1. AuSnAs(11-20) surface [P3m1], slab thickness = 9.8 Å: PBEsol surface energy 0.73 J m⁻²
2. NbPd2Al3 [P4/mmm], Hf substituting for Nb, 1 in 4: PBEsol electronic density of states near the Fermi level (within about 0.4 eV) 0.376 states/eV per atom
3. Ru3Co3Rh2 [Pmm2]: MACE-MPA-0 (machine-learned potential) formation energy per atom 0.09 eV per atom
4. Au4In3SnSb4 [Cm], Sn_Sb[0] defect (site 2 of 4), relative to the pure elements, supercell of 36 atoms: r2SCAN energy of formation -0.29 eV
5. Pt [Fm-3m], Ir substituting for Pt, 1 in 27: HSE06 electronic density of states near the Fermi level (within about 0.4 eV) 1.208 states/eV per atom
6. Ti3In3Al2(10-10) surface [P-62m], slab thickness = 12.8 Å: HSE12s work function 3.95 eV
7. In8N3Sb5 [Cm]: LDA electronic density of states near the Fermi level (within about 0.4 eV) 0.241 states/eV per atom
8. BaBi2O4 [R-3m], nanosheet, 1L: HISS electron affinity χ 1.20 eV
9. CuInAl4O8 [F-43m], neutral F interstitial, 28-atom cell, from the pure elements: PBEsol+D3 (remark: doubtful: it includes the strain energy of another functional's geometry) energy of formation -0.46 eV
10. Pb3Sn2HgTe6 [Pm]: OFR2 electronic density of states near the Fermi level (within about 0.4 eV) 0.179 states/eV per atom
11. ordered Hf1.5Zr0.5N [P-3m1], N_i[0] defect, relative to the pure elements, supercell of 36 atoms: HSE06 (remark: doubtful: it includes the strain energy of another functional's geometry) energy of formation -3.39 eV
12. HfTiS4 [Imma]: r2SCAN (remark: doubtful: the cell and its end members may not have kept one structure) energy of mixing ΔE_mix (reference states: TiS2 and HfS2, both in space group Fd-3m) 10.79 meV/atom
13. Zr5Ge3N [P63/mcm]: PET-MAD-S 1.6 (machine-learned potential) bulk elastic modulus 119 GPa
14. IrPd3Ni4Si8 [Cm], C_i[0] defect, relative to the pure elements, supercell of 32 atoms: vdW-DF-C09 (remark: doubtful: it includes the strain energy of another functional's geometry) energy of formation 2.60 eV
15. LaAuN [P4/nmm], (100) surface, 5.5 Å film: TM work function 2.97 eV
16. SrRuSi3 [I4mm], Si_Ru[0] defect, supercell size: 25 atoms: HISS electronic density of states near the Fermi level (within about 0.4 eV) 0.312 states/eV per atom
17. K2HgSnSe4 [I-42m]: mBEEF calculated largest gap near EF 2.096 eV, calculated HOMO-LUMO gap 2.096 eV; vs measured: K2HgSnSe4 (tetragonal): band gap = 2.01 eV
18. LaCu7O12 [Im-3], Zn_Cu defect (6-fold site), substituted fraction x = 1/14: r2SCAN+rVV10+SOC electronic density of states near the Fermi level (within about 0.4 eV) 0.353 states/eV per atom
19. PbSn4Se5 [C2/m]: HSE03 calculated HOMO-LUMO gap 0.000 eV
20. Y5HfN6(010) surface [C2/m], slab thickness = 5.1 Å: PBEsol work function 2.41 eV
21. Zr6Sn2O [P4/mnc], Sn_Zr[0] defect (14-fold site), relative to the pure elements, supercell of 36 atoms: HSE06 (remark: doubtful: it includes the strain energy of another functional's geometry) energy of formation 0.95 eV
22. InSn3Se4 [P4/mmm], (110) surface, 11.8 Å film: PBEsol surface energy 0.23 J m⁻²
23. NaSnF2Cl [P21/m]: HSE06 calculated largest gap near EF 4.702 eV, calculated HOMO-LUMO gap 4.702 eV
24. Mo3S4 [R-3], O_S defect (4-fold site), substituted fraction x = 1/16: r2SCAN substitution energy E_sub -0.68 eV